Simulation summary

r2SCAN meta-GGA run on polar o-Hf0.5Zr0.5O2 with 3.12% of the cations replaced by Mg and 1.56% of the O sites left vacant as compensation, zero external stress, single Zr16Hf15MgO63 SQS cell, concerted ferroelectric switching via tetragonal geometry (remark: the same calculation in r2SCAN+rVV10 missed its lab check; real films switch at far lower fields) finished: intrinsic coercive field from the path's steepest slope (forward) = 11.3 MV/cm, intrinsic coercive field from the path's steepest slope (backward) = 10.4 MV/cm
r2SCAN+rVV10//rev-vdW-DF2 run on OH* + * → H* + O* on Pt(111), with * a surface site (remark: not checked against measurements) finished: reaction energy (each species adsorbed separately) = -0.15 eV